Simulation summary

crystal  space group  theory  remark  top zone-centre optical mode [cm-1]
V3Se4  C2/m  r2SCAN meta-GGA  without LO-TO splitting  286
Ca3 Ir1 O6  P2$_{1}$/c  r2SCAN meta-GGA  without LO-TO splitting  742